DFT results

DFT-HSE06 gives Ni<sub>i</sub> in monoclinic HfO<sub>2</sub> (P2<sub>1</sub>/c, monoclinic) (charge +1, spin 1/2, about Ci symmetry, nucleus: Ni with 4 O at 1.98 to 1.99 Å and 2 Hf at 2.47 to 2.48 Å, part of the defect and with the most spin) (remark: transition-metal guests' couplings missed their lab check; much of the isotropic part may be the PAW potential's error; the orbital term is left out, and may be large) an A<sub>iso</sub>(⁶¹Ni) of 128 MHz.